Computed values

* ordered SrBr0.75Cl1.25 [Pm, no. 6]: HSE06 hybrid DFT calculated bandgap energy 6.17 eV